[PBEsol] Ba3FeTa2O9 (P-3m1), +3% biaxial strain in the (0001) plane: volume = 14.0 Å³ per atom
[PBEsol] C7Nb3Si4 (R3m): volume = 11.9 Å³ per atom